## substrate-free HfO₂ film with a thickness of 6 cation layers, cut parallel to the (010) plane of the polar Pca21 crystal, polar axis c, 2×1 cell, bare, doped with 2 La for Hf and 1 O vacancy per 53 Å² cell, dopants in the second cation layer at the face with the higher vacuum level before doping
LDA on r2SCAN+rVV10 geometries results
remark: not checked against measurements
E_sol (from h-La₂O₃, releasing m-HfO₂): -0.536 eV per La
dopant-induced change in the vacuum energy difference across the slab (surface with higher E_vac before doping minus the opposite surface): -0.41 eV